DFT results

When a free-standing 2D crystal of ordered Sn0.5Ge0.5Se (strained +1% along both in-plane axes) is calculated with GGA-PBEsol, the softest optical mode frequency at q = 0 (negative if unstable) is 58.19 1/cm.

We ran PET-OMat-S (machine-learned potential) on In5BSbPAs4 (Pm, monoclinic) and found that its softest optical mode frequency at q = 0 (negative if unstable) is -248.6 1/cm.